DFT results

orthorhombic intermetallic Fe4PtPdNi2 (Cmmm, no. 65), under 5 GPa | DFT (PBEsol) | density of states within about 0.2 eV of the Fermi level 0.602 states/eV per atom | spin polarisation near the Fermi level -42.21 % | largest spin moment on one atom 2.668 μB | orbital moment of the most magnetic element 0.049 μB
monoclinic ordered Hf0.5Zr0.25Ti0.25O2 (C2/m, no. 12), (001) in-plane biaxial strain of +0.5% | hybrid DFT (HSE06) | lattice constant a 9.542 Å | lattice constant b 6.346 Å | lattice constant c 4.747 Å | density 7.210 g/cm³ | mean distance to the nearest neighbour 2.011 Å | shortest distance from Ti to its first shell of neighbours 1.971 Å
C2H18CdN2O12S2 (P-1) | DD-RSH-CAM | computed smallest direct gap 10.05 eV
trigonal intermetallic Ni5AuIn9 (P31m, no. 157) | BEEF-vdW (remark: doubtful: it includes the strain energy of another functional's geometry) | formation energy -0.1 eV/atom
Pd5Hg (P4/mmm) | PET-OMAD-S (machine-learned potential) | shear modulus (Hill average) 45.42 GPa | Young's modulus (Hill average) 125.4 GPa | elastic constant C11 225.2 GPa | elastic constant C12 130.8 GPa | elastic constant C13 163.6 GPa | elastic constant C33 205.1 GPa
hexagonal molybdenum selenide (MoSe2) (P-6m2, no. 187), under 1 GPa | DFT (LDA) | computed smallest direct gap 1.609 eV; vs experiment: MoSe2 (P63/mmc) at ambient pressure: smallest direct gap 1.55 eV (single crystal, 300 K, A exciton transition energy, exciton binding not added, piezoreflectance)
triclinic tin telluride (Sn2Te3) (P1, no. 1), under biaxial strain of +1% in the (001) plane, other dimensions fixed | hybrid DFT (HSE06) | computed band gap 0.7 eV
tetragonal MnCo2Ir2ZnGa2 (P4mm, no. 99) | MACE-MPA-0 (machine-learned potential) | elastic constant C44 118.9 GPa | Poisson's ratio (Hill average) 0.302 | longitudinal speed of sound in a polycrystal 5.075 km/s | transverse speed of sound in a polycrystal 2.703 km/s | elastic Debye temperature 382.1 K